Computed values

a-Si$_{3}$N$_{4}$ with 4.3 NH$_{2}$ sites and 4.3 NH sites per nm² of surface, surface N atom (bonded to 2 H and Si, and to Zr of the adsorbate; donating 2 H bonds to N; 0.8 Å below the adsorbate-free surface's top heavy atom) beside intact adsorbed ZrCp(NMe2)3, adsorbed at a surface density of 0.86 × 10¹⁴ per cm² | r2SCAN+rVV10 (remark: one small patch, and a learned potential made the glass; the surface is metastable, as it has a lower form; partly dissociated, with a bond stretched by over 18%; a bond of the surface opens) | shortest bond length N-H 1.02 Å | longest bond length N-H 1.04 Å | bond length N-Si 1.77 Å | bond length N-Zr (to the adsorbate) 2.39 Å | shortest hydrogen-bond length from H to its acceptor (donated to N) 1.77 Å